Simulation summary

At the PBEsol level, FeCo6Ni2 (space group Immm) shows a bulk modulus of 234 GPa.

At the HSE06 level, TiIr2Ga (space group I4/mmm) shows a bulk modulus of 261 GPa.

At the MACE-MPA-0 (machine-learned potential) level, MoNi2Al (space group P4/mmm) shows a bulk modulus of 208 GPa.

At the HSE06 level, LiNi2Cu9 (space group P-3m1) shows a bulk modulus of 123 GPa.

At the PET-OMat-S (machine-learned potential) level, Sc3RhGaAl2Sn2 (space group Amm2) shows a bulk modulus of 83 GPa.

At the PBEsol level, Mg2CoSn (space group P63/mmc) shows a bulk modulus of 80 GPa.

At the PET-MAD-S 1.6 (machine-learned potential) level, Ta5Re6Si (space group Cmmm) shows a bulk modulus of 209 GPa.

At the PBEsol level, HfTiZr4Ga4 (space group P4/m) shows a bulk modulus of 124 GPa.

At the PET-OMat-S (machine-learned potential) level, Ti8FeCo3In4 (space group P1) shows a bulk modulus of 98 GPa.

According to r2SCAN, HfZr3Mo2Si4 (space group Amm2) has a bulk modulus of 174 GPa.

According to MACE-MPA-0 (machine-learned potential), Ti2CrCo (space group P4/mmm) has a bulk modulus of 169 GPa.

At the PBEsol level, Ca3MgF8 (space group Immm) shows a bulk modulus of 74 GPa.

According to MACE-MPA-0 (machine-learned potential), Ba6ScPbO2 (space group Fm-3m) has a bulk modulus of 27 GPa.

According to r2SCAN, RuNi8 (space group I4/mmm) has a bulk modulus of 220 GPa.

At the PET-OMat-S+D3(BJ) (machine-learned potential) level, AgZnPS4 (space group I-4) shows a bulk modulus of 39 GPa.

According to PBEsol, CsGaSe2 (space group C2/c) has a bulk modulus of 14 GPa.

According to r2SCAN, V2Pd (space group P4/nmm) has a bulk modulus of 192 GPa.

According to PET-MAD-S 1.6 (machine-learned potential), RaCd2P2 (space group I4/mmm) has a bulk modulus of 46 GPa.

According to PBEsol, Mg2La3In (space group P4/mmm) has a bulk modulus of 40 GPa.

At the PBEsol level, CuAu3In8 (space group P422) shows a bulk modulus of 79 GPa.

At the PBEsol level, InCu3Au4Sn4 (space group C2/m) shows a bulk modulus of 93 GPa.

According to PBEsol, Sc3Ir2Sn (space group P4/mmm) has a bulk modulus of 115 GPa.

At the PET-MAD-S 1.6 (machine-learned potential) level, Hg4Zn6SeSTe8 (space group Cm) shows a bulk modulus of 46 GPa.

According to PET-OMat-S (machine-learned potential), Co2Pt2PdNi (space group P4mm) has a bulk modulus of 167 GPa.